DFT results

According to optPBE-vdW, a neutral vacancy on the rhodium sublattice in CoRhTi4 in P4/mmm, tetragonal (cell size N_atoms = 24) has a density of states N(E) averaged over approximately EF ± 0.4 eV of 0.964 states/eV per atom.
At the r²SCAN level, a calcium dopant on a strontium site (next to 4 Sn and 12 Zn) in Sn3Zn5Sr2 in Cmm2, orthorhombic (on 1 of 6 sublattice sites) shows a density of states N(E) averaged over approximately EF ± 0.4 eV of 0.250 states/eV per atom.
According to HSE12s, a neutral bismuth-on-magnesium antisite defect (site 5 of 5) in BiIn3Mg12 in P4/mmm, tetragonal (cell size N_atoms = 32) (remark: doubtful) has a density of states N(E) averaged over approximately EF ± 0.4 eV of 0.338 states/eV per atom.
According to PBEsol, Fe substituting for Co (site 1 of 3) in Co7B3 in P63mc (1 in 28) has a density of states N(E) averaged over approximately EF ± 0.4 eV of 0.989 states/eV per atom, a spin polarisation near the Fermi level of -53.20 %, a net spin magnetisation per cell of 28.64 μB and a largest atomic spin magnetic moment of 1.808 μB.
At the r2SCAN+SOC level, MgSr8Ba2 in C2/m, monoclinic shows a density of states N(E) averaged over approximately EF ± 0.4 eV of 1.353 states/eV per atom.
According to r²SCAN, a lutetium dopant on a scandium site in Ga3Ir2Sc3 in P31m, trigonal (on 1 of 9 sublattice sites) has a density of states N(E) averaged over approximately EF ± 0.4 eV of 0.563 states/eV per atom.
At the r2SCAN+rVV10+SOC level, a platinum dopant on a ruthenium site in Ni3Ru3Mo2 in P-6m2, hexagonal (on 1 of 9 sublattice sites) shows a density of states N(E) averaged over approximately EF ± 0.4 eV of 0.787 states/eV per atom.
According to mBEEF, Ti2Al3 in P4/m has a density of states N(E) averaged over approximately EF ± 0.4 eV of 0.560 states/eV per atom.